Simulation summary

Formula & System & Method & Remark & Result \\
\hline
4H-SiC & Mg incorporated on the Si sublattice neighboring an interstitial F atom, Si(k) site, total magnetization 1 μ_B (q = 0) and 0 μ_B (q = -1) & DFT-r2SCAN & such energies were too low in their lab check & vertical emission energy if radiative (electron capture at charge 0) 1.37 eV; vertical photoionization energy (electron release from charge -1) 2.11 eV; vertical emission energy if radiative (hole capture at charge -1) 0.50 eV; vertical photoionization energy (hole release from charge 0) 1.24 eV \\
monoclinic HfO$_2$ & C incorporated on the O sublattice neighboring a missing O atom, 4-fold Hf-coordinated O site (mean distance 2.20 Å) and 3-fold Hf-coordinated O site (mean distance 2.08 Å), total magnetic moment 1 μB for q = +3 and 0 μB for q = +2, metastable configuration for q = +3 & DD-r2SCAN & it has rearranged away from the named sites; one charge is never the lowest (negative U); such values missed their lab check & vertical emission energy if radiative (electron capture at charge +3) 3.00 eV; vertical photoionization energy (electron release from charge +2) 5.11 eV \\